Simulation summary

## rhombohedral sodium azide, substitutional C on the N site (4-fold site), on 1 of 39 sublattice sites
r2SCAN results
net spin moment of the cell: 1 μB
largest spin moment on one atom: 0.277 μB